Computed values

1. 1T-MoS2: optB86b-vdW ρ 5.02 g/cm^3, decomposition energy ΔEd (compound minus competing phases) 270 meV atom⁻¹, N(EF) 0.42 per eV per atom; vs measured: MoS2 (molybdenite, P63/mmc): density = 4.92 g/cm³
2. Sn2Ni2NbY(10-14) surface [R3m, no. 160], no spin: r2SCAN (remark: may be polar) surface energy γ 1.70 J m⁻²
3. HfNbSn [I4/mmm]: r2SCAN+rVV10, for the best-conducting or the mean polarisation (remark: above a zero of ε1 at 1.19 eV that is too damped to count) lowest plasmon energy ħω_p (highest-conductivity or averaged polarization) 18.01 eV
4. Cr2F5 [C2/c, no. 15], temperature: 300, mass of: F, mass: 1.0: Boltzmann equation in r2SCAN, with F's mass set to 1 mean relative phonon linewidth at room temperature (BTE, r2SCAN, one element's mass changed) 2.35 %, coherence fraction κC/(κP + κC) at room temperature from r2SCAN BTE calculations with one element's mass modified 2.08 %, Γ_4ph/Γ_total of heat-carrying phonons at room temperature (r2SCAN, BTE, mass of one element changed) 17.9 %, phonon MFP at 50% κL accumulation at room temperature from the r2SCAN BTE with the atomic mass of one element modified 36.0 nm